Compound & Symmetry & Case & Theory & Remark & Maximum zone-center phonon frequency (no LO-TO splitting) [cm-1] \\
\hline
monoclinic TeS$_2$ & C2 & under +4.5% shear between [001] and [010] & HSE06+D3 & without LO-TO splitting & 462 \\
rhombohedral Sc$_2$ZnO$_4$ & R3m & - & MACE-MPA-0 (machine-learned potential) & without LO-TO splitting & 608 \\
tetragonal YGe$_2$ & I4/mmm & - & LDA & without LO-TO splitting & 284 \\
cubic Rb$_3$SeO$_4$H & P-43m & - & MACE-MPA-0 (machine-learned potential) & without LO-TO splitting & 745 \\
cubic CdLa$_3$O & Pm-3m & under uniaxial strain of -1% in the [110] direction & PBEsol & without LO-TO splitting & 367 \\
monoclinic Cd$_2$HgSe$_3$ & Cc & (001) plane strained biaxially by +1.5% & PBEsol & without LO-TO splitting & 183 \\
tetragonal TaAgPtNi & I-4m2 & - & PBEsol & without LO-TO splitting & 218 \\
tetragonal Ta$_2$MnFeRu$_4$ & I4/mmm & - & PBEsol & without LO-TO splitting & 257 \\
trigonal ordered In$_{0.5}$Al$_{0.5}$P$_{0.25}$Sb$_{0.75}$ & P3m1 & in the In$_2$Ga$_2$PSb$_3$ lattice & HSE06 & without LO-TO splitting & 416 \\
L12 Pd3Sn & Pm-3m & +2.4% biaxial strain in the (001) plane & AM05 & without LO-TO splitting & 205 \\
SrCuPF & P4/nmm & - & PET-MAD-S 1.6 (machine-learned potential) & without LO-TO splitting & 327 \\
orthorhombic Ba$_2$In$_2$O$_5$ & Ima2 & (001) plane strained biaxially by +2% & r2SCAN & without LO-TO splitting & 627 \\
orthorhombic LaCo$_3$Pd$_2$ & Cmmm & under uniaxial strain of -3% in the [010] direction & PBEsol & without LO-TO splitting & 300 \\
tetragonal K$_2$PI$_5$ & I4mm & - & r2SCAN & without LO-TO splitting & 337 \\
rhombohedral Mg$_2$Zn$_3$Al & R-3m & - & HSE06 & without LO-TO splitting & 332 \\
trigonal Ba$_2$CN$_2$F$_2$ & P-3m1 & - & r2SCAN & without LO-TO splitting & 2114 \\
Ca3AsIBr2 & P4/mmm & - & SevenNet-0 (machine-learned potential) & without LO-TO splitting & 193 \\
tetragonal ordered Cs$_{0.5}$K$_{0.5}$MgSb$_{0.25}$As$_{0.75}$ & I4mm & (001) plane strained biaxially by +0.75% & PBEsol & without LO-TO splitting & 301 \\
rhombohedral Pb$_4$SnSTe$_4$ & R-3m & (10-10) plane strained biaxially by -1% & PBEsol & without LO-TO splitting & 184 \\
Al2SiS & I-42d & +1% uniaxial strain along [100] & r2SCAN & without LO-TO splitting & 476 \\
tetragonal TaRuRhAl & I-4m2 & - & PBEsol & without LO-TO splitting & 307 \\
trigonal In$_3$Al$_2$GaSb$_6$ & P31m & (0001) plane strained biaxially by +0.75% & PBEsol & without LO-TO splitting & 294 \\
trigonal Sn$_2$CGe & P3m1 & - & r2SCAN & without LO-TO splitting & 565 \\
CdSnPAs & I212121 & +2% biaxial strain in the (100) plane & N12 & without LO-TO splitting & 318 \\